Calculated properties

Ba4Ti3O10 in Fmm2, no. 42 by r2SCAN+rVV10 => K0 115 GPa
MnCoCuGe2 in Pmma, no. 51 by r2SCAN => K0 135 GPa
BaCr(PO4)2 in C2/m, no. 12 by r2SCAN+U => K0 74 GPa
MnFe4Ga in P3m1, no. 156 by r2SCAN => K0 140 GPa
TmBiTe3 in P21/m, no. 11 by r2SCAN+D4 => K0 24 GPa
TlBi3O4Cl2 in Amm2, no. 38 by r2SCAN+rVV10 => K0 50 GPa
Ba2MgGe2O7 in P-421m, no. 113 by r2SCAN+rVV10 => K0 83 GPa
CaPd6Bi in P4/mmm, no. 123 by r2SCAN => K0 126 GPa